compound & space group & case & functional & remark & result \\
\hline
pyrite-type magnesium peroxide & - & substitutional selenium on the oxygen site, 1 out of 32 & rSCAN & doubtful: it includes the strain energy of another functional's geometry & substitution energy E_sub 3.52 eV \\
Pb6SSeTe4 & P1 & - & HSE06 & - & calculated largest Eg near the Fermi energy 0.831 eV; calculated E_gap (HOMO-LUMO) 0.831 eV \\
ordered CoPTe0.75Se0.25 & Pc & - & SevenNet-0 (machine-learned potential) & - & bulk elastic modulus 103 GPa \\
ordered In0.125Ga0.625Al0.25N & C222 & neutral hydrogen interstitial, 32-atom supercell, referenced to the pure elements & MS-PBEl & doubtful: it includes the strain energy of another functional's geometry & defect formation energy 2.95 eV \\
BC2CsF8(010) surface & P21/m & 11.3 Å thick layer & N12 & - & electron affinity (EA) 1.33 eV \\
Ge6Rh7Sc4 & Im-3m & - & r2SCAN+SOC & - & average DOS within approximately ±0.4 eV of the Fermi level 0.411 states/eV per atom \\
Cs2Rh2NiS4 & - & (110) film, about 8 Å thick (on the ordered crystal's own axes), with Te for the outermost S & r2SCAN & doubtful & electron work function 3.65 eV \\
PbS & P21/m & Al substituting for Pb (6-fold site), 1 in 16 & WC & doubtful: it includes the strain energy of another functional's geometry & substitution energy E_sub -0.34 eV \\
CaTi2Ir3 & P4/mmm & neutral Ca interstitial, 54-atom cell, from the pure elements & PBEsol & - & defect formation energy 5.63 eV \\
AgCa2Se4Y & P2/m & substitutional arsenic on the selenium site (next to 2 Ag, 3 Ca and 1 Y), 1 out of 16 & r2SCAN+rVV10 & - & total magnetic moment per cell 1 μB; largest on-site spin moment 0.272 μB \\
TaMo3Se8 & Pm & - & r2SCAN & doubtful: it includes the strain energy of another functional's geometry & formation enthalpy -0.78 eV/atom \\
CuMnSe4Sn & Imma & neutral tin-on-manganese antisite, cell size N_atoms = 28 & PBEsol & - & average DOS within approximately ±0.4 eV of the Fermi level 0.331 states/eV per atom; spin polarization around the Fermi energy -18.66 %; total magnetic moment per cell 7.582 μB; largest on-site spin moment 3.601 μB \\